{"compound": "ScSbFe₂O₆", "space_group": "R3, no. 146", "system": "on the lattice of ScSbNi2O6", "method": "PET-OMat-S (machine-learned potential)", "frequency of the lowest Γ-point optical mode (negative values denote imaginary frequencies) [cm⁻¹]": 146.2}
{"compound": "AgSbF₄", "space_group": "P4/mmm, no. 123", "method": "SevenNet-l3i5 (machine-learned potential)", "frequency of the lowest Γ-point optical mode (negative values denote imaginary frequencies) [cm⁻¹]": -196.0}